Computed values

| compound | space group | system | functional | density [g/cm^3] | atomisation energy per atom [eV atom⁻¹] | density of states at the Fermi energy [per eV per atom] |
|---|---|---|---|---|---|---|
| TiCl | Fm-3m | no spin | r2SCAN | 4.45 | 3.33 | 1.23 |